{"formula": "reaction Ir(MeCp)(cod)(g) + 7 N2H4(g) → Ir(s) + 14 HCN(g) + 33/2 H2(g)", "case": "cod: 1,5-cyclooctadiene", "xc": "optB88-vdW//rev-vdW-DF2", "remark": "this method missed its lab check, putting depositions too far uphill", "electronic reaction energy [eV]": 15.40, "reaction free energy with each gas at 1 bar (200 °C) [eV]": -4.47, "reaction free energy with each gas at 1 bar (300 °C) [eV]": -7.67, "reaction free energy with each gas at 1 bar (400 °C) [eV]": -10.91}
{"formula": "reaction 5 TaF5(g) + 7/2 H2(g) + 6 NH3(g) → Ta5N6(s) + 25 HF(g)", "xc": "RPBE//rev-vdW-DF2", "remark": "this method missed its lab check, putting depositions too far uphill", "electronic reaction energy [eV]": 20.87, "reaction free energy with each gas at 1 bar (200 °C) [eV]": 14.65, "reaction free energy with each gas at 1 bar (300 °C) [eV]": 13.41, "reaction free energy with each gas at 1 bar (400 °C) [eV]": 12.15}
{"formula": "reaction of MoO2Br2 gas with 3 CH3CH2OH gas to form solid molybdenum, 3 CH3CHO(g), 2 HBr(g) and 2 H2O(g)", "xc": "optB88-vdW//rev-vdW-DF2", "remark": "this method missed its lab check, putting depositions too far uphill", "electronic reaction energy [eV]": 3.49, "reaction free energy with each gas at 1 bar (200 °C) [eV]": 0.95, "reaction free energy with each gas at 1 bar (300 °C) [eV]": 0.52, "reaction free energy with each gas at 1 bar (400 °C) [eV]": 0.08}
{"formula": "reaction 2 Rh(acac)3(g) + 9 Al(N(CH3)2)3(g) + 15/2 H2(g) → Rh2Al9(s) + 6 CH3CHCH2(g) + 27 CH3NCH2(g) + 6 C2H4(g) + 12 H2O(g)", "case": "acac: acetylacetonate", "xc": "optB88-vdW//rev-vdW-DF2", "remark": "this method missed its lab check, putting depositions too far uphill", "electronic reaction energy [eV]": 33.34, "reaction free energy with each gas at 1 bar (200 °C) [eV]": 4.46, "reaction free energy with each gas at 1 bar (300 °C) [eV]": -1.14, "reaction free energy with each gas at 1 bar (400 °C) [eV]": -6.67}
{"formula": "the reaction Ru(CH2CHCHCH2)(PhEt)(g) + 11/3 O3(g) → Ru(s) + PhEt(g) + 4 CO2(g) + 3 H2O(g)", "case": "PhEt: ethylbenzene", "xc": "RPBE//rev-vdW-DF2", "remark": "this method missed its lab check, putting depositions too far uphill", "electronic reaction energy [eV]": -29.46, "reaction free energy with each gas at 1 bar (200 °C) [eV]": -31.61, "reaction free energy with each gas at 1 bar (300 °C) [eV]": -32.09, "reaction free energy with each gas at 1 bar (400 °C) [eV]": -32.57}
{"formula": "reaction Co(iPr-amd)2(g) + 2 SiH2Cl2(g) → CoSi2(s) + 2 CH3CCH(g) + 4 CH3CN(g) + C2H4(g) + 5 H2(g) + 4 HCl(g)", "case": "iPr-amd: N,N'-diisopropylacetamidinate", "xc": "r2SCAN+rVV10//rev-vdW-DF2", "remark": "this method missed its lab check, putting depositions too far uphill", "electronic reaction energy [eV]": 13.69, "reaction free energy with each gas at 1 bar (200 °C) [eV]": 2.79, "reaction free energy with each gas at 1 bar (300 °C) [eV]": 0.89, "reaction free energy with each gas at 1 bar (400 °C) [eV]": -1.02}
{"formula": "gas-to-solid reaction forming one MoSi2(s) from MoBr4(g) and 4/3 Si3H8(g), with 2 SiBr2(g) and 16/3 H2(g) as by-products", "xc": "r2SCAN+rVV10//rev-vdW-DF2", "remark": "this method missed its lab check, putting depositions too far uphill", "electronic reaction energy [eV]": -0.75, "reaction free energy with each gas at 1 bar (200 °C) [eV]": -3.55, "reaction free energy with each gas at 1 bar (300 °C) [eV]": -4.07, "reaction free energy with each gas at 1 bar (400 °C) [eV]": -4.59}
{"formula": "the reaction Co(acac)2(g) + Al(C2H5)3(g) → CoAl(s) + 6 C2H4(g) + 4 CO(g) + 5/2 H2(g)", "case": "acac: acetylacetonate", "xc": "optB88-vdW//rev-vdW-DF2", "remark": "this method missed its lab check, putting depositions too far uphill", "electronic reaction energy [eV]": 8.04, "reaction free energy with each gas at 1 bar (200 °C) [eV]": -0.36, "reaction free energy with each gas at 1 bar (300 °C) [eV]": -1.88, "reaction free energy with each gas at 1 bar (400 °C) [eV]": -3.38}
{"formula": "reaction Ta(N(CH3)2)5(g) + Si2Cl6(g) + 1/2 H2(g) → TaSi2(s) + 5 HCN(g) + 5 CH4(g) + 6 HCl(g)", "xc": "RPBE//rev-vdW-DF2", "remark": "this method missed its lab check, putting depositions too far uphill", "electronic reaction energy [eV]": 7.23, "reaction free energy with each gas at 1 bar (200 °C) [eV]": -3.57, "reaction free energy with each gas at 1 bar (300 °C) [eV]": -5.54, "reaction free energy with each gas at 1 bar (400 °C) [eV]": -7.50}
{"formula": "the reaction 11/4 IrSi(s) + IrF6(g) → 5/4 Ir3Si(s) + 3/2 SiF4(g)", "xc": "r2SCAN+rVV10//rev-vdW-DF2", "remark": "this method missed its lab check, putting depositions too far uphill", "electronic reaction energy [eV]": -11.94, "reaction free energy with each gas at 1 bar (200 °C) [eV]": -12.20, "reaction free energy with each gas at 1 bar (300 °C) [eV]": -12.26, "reaction free energy with each gas at 1 bar (400 °C) [eV]": -12.31}
{"formula": "reaction 11/2 [Al(N(CH3)2)3]2(g) + 2 TaF5(g) → Ta2Al(s) + 10 Al(N(CH3)2)2F(g) + 13 CH3NCH2(g) + 13/2 H2(g)", "xc": "rev-vdW-DF2", "remark": "this method missed its lab check, putting depositions too far uphill", "electronic reaction energy [eV]": 25.76, "reaction free energy with each gas at 1 bar (200 °C) [eV]": 5.29, "reaction free energy with each gas at 1 bar (300 °C) [eV]": 1.57, "reaction free energy with each gas at 1 bar (400 °C) [eV]": -2.14}
{"formula": "reaction 3 RhCp(CO)2(g) + 4 SiH3N(CH3)2(g) → Rh3Si4(s) + 3 CpH(g) + 4 CH3NCH2(g) + 6 CO(g) + 13/2 H2(g)", "xc": "r2SCAN+rVV10//rev-vdW-DF2", "remark": "this method missed its lab check, putting depositions too far uphill", "electronic reaction energy [eV]": 5.04, "reaction free energy with each gas at 1 bar (200 °C) [eV]": -3.68, "reaction free energy with each gas at 1 bar (300 °C) [eV]": -5.27, "reaction free energy with each gas at 1 bar (400 °C) [eV]": -6.86}
{"formula": "reaction Rh(acac)3(g) + 3 AlH3(N(CH3)3)(g) → Rh(s) + 3 AlH2(acac)(g) + 3 N(CH3)3(g) + 3/2 H2(g)", "case": "acac: acetylacetonate", "xc": "rev-vdW-DF2", "remark": "this method missed its lab check, putting depositions too far uphill", "electronic reaction energy [eV]": -3.96, "reaction free energy with each gas at 1 bar (200 °C) [eV]": -6.75, "reaction free energy with each gas at 1 bar (300 °C) [eV]": -7.27, "reaction free energy with each gas at 1 bar (400 °C) [eV]": -7.80}
{"formula": "the reaction 2 Ru(Me-amd)2(CO)2(g) + 3 SiH4(g) → Ru2Si3(s) + 6 C2H4(g) + 4 HCN(g) + 4 CO(g) + 4 H2(g) + 4 NH3(g)", "case": "Me-amd: N,N'-dimethylacetamidinate", "xc": "optB88-vdW//rev-vdW-DF2", "remark": "this method missed its lab check, putting depositions too far uphill", "electronic reaction energy [eV]": 8.34, "reaction free energy with each gas at 1 bar (200 °C) [eV]": -4.18, "reaction free energy with each gas at 1 bar (300 °C) [eV]": -6.58, "reaction free energy with each gas at 1 bar (400 °C) [eV]": -8.97}
{"formula": "gas-to-solid reaction forming one TiSi2(s) from TiI4(g) and 2 Si2H6(g), with 2 SiI2(g) and 6 H2(g) as by-products", "xc": "r2SCAN+rVV10//rev-vdW-DF2", "remark": "this method missed its lab check, putting depositions too far uphill", "electronic reaction energy [eV]": 2.85, "reaction free energy with each gas at 1 bar (200 °C) [eV]": -0.15, "reaction free energy with each gas at 1 bar (300 °C) [eV]": -0.71, "reaction free energy with each gas at 1 bar (400 °C) [eV]": -1.27}
{"formula": "reaction Ti(C6H6)2(g) + 1/2 [AlCl3]2(g) + 3/2 H2(g) → TiAl(s) + 2 C6H6(g) + 3 HCl(g)", "xc": "optB88-vdW//rev-vdW-DF2", "remark": "this method missed its lab check, putting depositions too far uphill", "electronic reaction energy [eV]": 3.14, "reaction free energy with each gas at 1 bar (200 °C) [eV]": 1.77, "reaction free energy with each gas at 1 bar (300 °C) [eV]": 1.48, "reaction free energy with each gas at 1 bar (400 °C) [eV]": 1.20}
{"formula": "reaction 3 MoF6(g) + 7 SiH3CH3(g) → Mo3Si(s) + 6 SiF3CH3(g) + 10 H2(g) + CH4(g)", "xc": "optB88-vdW//rev-vdW-DF2", "remark": "this method missed its lab check, putting depositions too far uphill", "electronic reaction energy [eV]": -21.40, "reaction free energy with each gas at 1 bar (200 °C) [eV]": -25.09, "reaction free energy with each gas at 1 bar (300 °C) [eV]": -25.81, "reaction free energy with each gas at 1 bar (400 °C) [eV]": -26.54}
{"formula": "reaction 6 Al(CH3CH(CH2)CH3)3(g) + Ru(CO)5(g) → RuAl6(s) + 9 CH3CH(CH3)CH3(g) + 9 CH3C(CH2)CH3(g) + 5 CO(g)", "xc": "optB88-vdW//rev-vdW-DF2", "remark": "this method missed its lab check, putting depositions too far uphill", "electronic reaction energy [eV]": 2.04, "reaction free energy with each gas at 1 bar (200 °C) [eV]": -9.92, "reaction free energy with each gas at 1 bar (300 °C) [eV]": -12.25, "reaction free energy with each gas at 1 bar (400 °C) [eV]": -14.54}
{"formula": "reaction 2 Ni(CO)4(g) + SiH4(g) → Ni2Si(s) + 8 CO(g) + 2 H2(g)", "xc": "rev-vdW-DF2", "remark": "this method missed its lab check, putting depositions too far uphill", "electronic reaction energy [eV]": 3.87, "reaction free energy with each gas at 1 bar (200 °C) [eV]": -0.97, "reaction free energy with each gas at 1 bar (300 °C) [eV]": -1.89, "reaction free energy with each gas at 1 bar (400 °C) [eV]": -2.80}
{"formula": "the reaction 5 CoSi(s) + Co(acac)2(g) → 3 Co2Si(s) + 2 SiO2(s) + 13/2 C(s) + 7/2 CH4(g)", "case": "acac: acetylacetonate", "xc": "r2SCAN+rVV10//rev-vdW-DF2", "remark": "this method missed its lab check, putting depositions too far uphill", "electronic reaction energy [eV]": -11.28, "reaction free energy with each gas at 1 bar (200 °C) [eV]": -12.47, "reaction free energy with each gas at 1 bar (300 °C) [eV]": -12.67, "reaction free energy with each gas at 1 bar (400 °C) [eV]": -12.86}